In experiments on V5S8 (C2/m), the density is 3.9 g/cm³ (single crystal, F2/m setting, measured density). Within r²SCAN, V5S8 in P63/mmc is found to have a density ρ of 3.98 g/cm³, an energy relative to competing phases of 26 meV per atom, an atomisation energy per atom of 4.79 eV/atom and a total DOS at the Fermi energy of 0.24 per eV per atom.
Within r2SCAN+rVV10, RbNa2Th6Mg8P8N6H in R3m is found to have a density ρ of 5.29 g/cm³, an energy relative to competing phases of 7 meV per atom and an atomisation energy per atom of 4.88 eV/atom.
Measurements on ZnCr2O4 (Fd-3m) find a density of 5.3 g/cm³ (cubic, 288 K). zincochromite (ZnCr2O4) was studied in r2SCAN+U, where its density ρ equals 5.36 g/cm³ and its energy relative to competing phases equals -66 meV per atom.
Within r²SCAN, LaBeB5 in P4mm is found to have a density ρ of 4.34 g/cm³, an energy relative to competing phases of 120 meV per atom, an atomisation energy per atom of 5.96 eV/atom and a total DOS at the Fermi energy of 0.15 per eV per atom.
LuPt5Si in P4/mmm was studied in r²SCAN, where its density ρ equals 17.31 g/cm³, its energy relative to competing phases equals -25 meV per atom, its atomisation energy per atom equals 6.36 eV/atom and its total DOS at the Fermi energy equals 0.26 per eV per atom.
In the lab, Pt3Si (α, low-temperature, GePt3 type, C2/m) shows a density of 17.56 g/cm³. Pt3Si in I-4 was studied in r²SCAN, where its density ρ equals 17.30 g/cm³, its atomisation energy per atom equals 5.90 eV/atom and its total DOS at the Fermi energy equals 0.399 per eV per atom.
In experiments on TaS2 (hexagonal, P63/mmc), the density is 6.86 g/cm³. Within rev-vdW-DF2, 3R-TaS2 is found to have a density ρ of 7.01 g/cm³, an energy relative to competing phases of -5 meV per atom and a total DOS at the Fermi energy of 0.80 per eV per atom.
Within r2SCAN+rVV10, TiVO4 in P21/m is found to have a density ρ of 4.06 g/cm³, an energy relative to competing phases of 34 meV per atom and an atomisation energy per atom of 6.54 eV/atom.